DFT results

[r2SCAN+rVV10 with HSE06 band edges] TlNdS2 (space group R-3m), sulfur self-interstitial, growth conditions giving the lowest defect formation energy (remark: further charges may be stable): formation energy (E_F = E_g/2) = 1.34 eV
[r2SCAN+rVV10 with HSE06 band edges] Ca5Bi3F (space group I4/mcm), tin on the bismuth site, Wyckoff site 4a, (x, y, z) = (0, 0, 0.25), atomic chemical potentials minimizing the defect formation energy: formation energy (E_F = E_g/2) = 0.07 eV
[r2SCAN with HSE06 band edges] Mg2HgCdS4 (space group I-42m), nitrogen on the sulfur site, growth conditions giving the lowest defect formation energy (remark: further charges may be stable): formation energy (E_F = E_g/2) = 3.83 eV
[r2SCAN with HSE06 band edges] orthorhombic carnegieite NaAlSiO4, silicon on the aluminum site, Wyckoff site 4a, (x, y, z) = (0.03, 0.94, 0.75), atomic chemical potentials minimizing the defect formation energy (remark: further charges may be stable): formation energy (E_F = E_g/2) = -0.93 eV